Simulation summary

formula, case, method, remark, Ti 2p3/2 binding energy shift relative to the substrate peak [eV]
bare TiN (100) substrate, "surface Ti atom (bonded to 5 N, and to O of the adsorbate; 0.3 Å above the adsorbate-free surface's top heavy atom; one of 4 alike) beside intact adsorbed RuO4, surface coverage 0.86 nm⁻²", PBEsol ΔSCF on r2SCAN+rVV10 geometries, "its lab check passed, but had no case like this; partly dissociated, with a bond stretched by over 18%", 0.40
clean C54 TiSi2(001) surface, "surface Ti atom (bonded to 8 Si, and to Cl of the adsorbate; level with the adsorbate-free surface's top heavy atom; one of 2 alike) beside reacted TaCl5 (split into Cl4Ta (on Si and Ti) and Cl (on Ti)), surface coverage 0.64 nm⁻²", RPBE ΔSCF on r2SCAN+rVV10 geometries, "its lab check passed, but had no case like this; the thin slab distorts; the surface is metastable, as it has a lower form; other products may be lower", 0.55